crystal, symmetry, system, method, remark, result
zinc-blende BN, -, "interstitial Be diffusion, 2+ charge state", HSE, -, barrier to long-range migration in three dimensions 1.94 eV
MnRhAs2, Pmc21, "(001) surface, ending in As over As and, on the other side, ending in MnRh over As", r²SCAN, -, γ_avg 1.37 J/m^2; mean direction-averaged surface stress (tensile positive) 2.2 N/m
wurtzite ZnO, -, "interstitial S diffusion, 2+ charge state", r²SCAN, -, 2D migration barrier in the (0 0 1) plane 0.88 eV; upper bound to the energy barrier for migration in three dimensions 1.03 eV
MnFeV₄O₁₂ (010) surface, C2, "terminated by 2 O over FeV₂, from the bulk band edges", HSE, -, ionization potential (IP) 7.16 eV
HfOS, P213, "Dy on Hf's site, in the growth that favours it most", r2SCAN with HSE06 band edges, further charges may be stable, midgap formation energy 0.26 eV
KCuS, Pnma, vacant Cu site (VCu), r2SCAN+rVV10 with HSE06 band edges, -, (0/-) thermodynamic transition level above the valence band edge 0.99 eV; (0/-) thermodynamic transition level below the conduction band edge 1.95 eV
mu-W₆Fe₇ (01-12) surface, -, terminated by W₂Fe₂ over Fe, r²SCAN, -, E_surf 3.00 J/m^2
C₃H₁₀N₂TeZn (001) surface, Pbcm, terminated by H over H and N, r2SCAN+rVV10, -, mean in-plane tensile surface stress 0.1 N/m
Ba₃ZnO₄ (10-11) surface, R-3c, "terminated by half a layer of O over Ba, from the bulk band edges", r²SCAN, -, ionization potential (IP) 4.01 eV
SrY₂O₄, Pnma, Y self-interstitial (Yᵢ), r2SCAN with HSE06 band edges, further charges may be stable, "zero-phonon energy for hole capture at a centre of charge +2 4.48 eV; lattice relaxation energy for hole capture by the +2 charge state 0.88 eV; free-to-bound emission peak (radiative hole capture, initial q = +2) 3.60 eV; PL FWHM (300 K, hole capture, initial charge +2) 0.59 eV"
Ba₂InGaO₅, Imma, vacant Ga site (VGa), r2SCAN with HSE06 band edges, -, no. of unpaired e⁻ (charge +1) 2; no. of unpaired e⁻ (charge 0) 1; no. of unpaired e⁻ (charge -1) 0.00; no. of unpaired e⁻ (charge -2) 1; no. of unpaired e⁻ (charge -3) 0.00
Sm2Co5Ga2, R-3m, "(01-12) surface, ending in Ga over 2 Co and, on the other side, ending in Sm over 2 Co", r²SCAN, -, γ_avg 1.53 J/m^2; mean direction-averaged surface stress (tensile positive) 1.6 N/m
AgZn₂AlTe₄, I-42m, Mn-on-Zn substitution (MnZn), r2SCAN+rVV10 with HSE06 band edges, -, no. of unpaired e⁻ (charge 0) 5
Mg₄RhCu (100) surface, I422, "terminated by RhCu over 2 Mg and, on the other side, terminated by 2 Mg over 2 Mg", r²SCAN, -, γ_avg 1.30 J/m^2; mean direction-averaged surface stress (tensile positive) 0.8 N/m
CsSnSe₃, P-1, "N-on-Se substitution (NSe), 2i position, fractional coordinates 0.19, 0.62, 0.61", r2SCAN+rVV10 with HSE06 band edges, -, "PL FWHM (300 K, hole capture, initial charge -1) 0.40 eV"
Mg2RhZn, Cmcm, "(001) surface, ending in half a plane of Zn over Mg2Rh", r²SCAN, -, mean in-plane tensile surface stress 0.8 N/m
KGeH₃, P2₁/m, "vacant H site (VH), defect on 2e at 0.72, 0.25, 0.84, at the chemical potentials of the phases the host would decompose to", r2SCAN with HSE06 band edges, "From another starting structure this defect rearranged the whole cell, so a lower form exists, its energies are upper limits, and its levels may be wrong", ΔEf(q = +1) with the Fermi energy at the VBM 0.00 eV; ΔEf(q = 0) with the Fermi energy at the VBM 0.77 eV; ΔEf(q = -1) with the Fermi energy at the VBM 2.97 eV
CdC₄N₂H₄Cl₂, C2/m, vacant H site (VH), r2SCAN+rVV10 with HSE06 band edges, -, (+/0) thermodynamic transition level above the valence band edge 2.50 eV; (+/0) thermodynamic transition level below the conduction band edge 1.35 eV; (0/-) thermodynamic transition level above the valence band edge 3.54 eV; (0/-) thermodynamic transition level below the conduction band edge 0.31 eV
Ti₃B₄, Immm, silicon dissolved at low concentration, r²SCAN, it replaces B, ΔH_soln (at solute saturation) 1.44 eV; ΔV 8.3 Å³ per solute atom
Cu₂HgSnSe₂S₂, C2, -, r²SCAN, -, NN Cu–S separation 2.28 Å; NN Cu–Se separation 2.45 Å; NN Sn–S separation 2.46 Å; NN Hg–S separation 2.59 Å
Ho₂Cu(SO₄)₂(TeO₃)₂ (001) surface, P-1, terminated by Ho over O, r²SCAN, 4f levels left out, offset of the empty surface band minimum below the bulk CBM 0.29 eV; mean in-plane tensile surface stress 0.8 N/m
rock-salt MgO, -, "interstitial S diffusion, 2+ charge state", RPA+ on HSE06's orbitals, this method missed its lab check, migration energy barrier Em within the (1 1 1) plane 0.59 eV
CuZn2InSe4, I-42m, "neutral Zn vacancy, Zn-rich", r²SCAN, -, E_f (unrelaxed) 2.67 eV; change in total magnetic moment 0.0 μB
NiNb2O6, Pbcn, "(010) surface, ending in 6 O over Ni", r2SCAN+U, -, E_surf 1.09 J/m^2
Ti₂OF₅ (110) surface, I4/mmm, terminated by half a layer of F over Ti₂OF₃, r²SCAN, -, E_surf 0.55 J/m^2
ordered ZnSnAs₁.₅P₀.₅, C2, "Sm-on-Zn substitution (SmZn), growth conditions most conducive to defect formation", r2SCAN+rVV10 with HSE06 band edges, -, midgap formation energy 2.28 eV
Al₂SnS₄ (010) surface, Cccm, "terminated by half a layer of Sn over S, from the bulk band edges", r²SCAN, -, electron affinity 3.28 eV
Sr₂ZrO₄, Pbam, Zr-on-Sr antisite defect (ZrSr), r2SCAN with HSE06 band edges, further charges may be stable, "PL FWHM (300 K, hole capture, initial charge +1) 0.65 eV"
PbInS₂Br, P2₁/m, -, r2SCAN+rVV10, -, calculated Eg (monolayer) 2.40 eV; calculated monolayer direct band gap 2.60 eV; calculated monolayer band gap with spin-orbit coupling 2.31 eV
alpha-Al₂O₃, R-3c, vacant Al site (VAl), HSE, the host may rearrange around v_Al(+1); v_Al can rearrange into a lower defect, magnetic moment (q = +1) 2 μB
CoIrTe₄, P2/m, -, r2SCAN+rVV10, -, NN Co–Te separation 2.55 Å; NN Ir–Te separation 2.64 Å
Cu₂ZnSnS₄, Pmn2₁, "F-on-S substitution (FS), 2a position with (x, y, z) = (0, 0.32, 0.87)", HSE, further charges may be stable, (+/-) thermodynamic transition level above the valence band edge 0.79 eV; (+/-) thermodynamic transition level below the conduction band edge 0.43 eV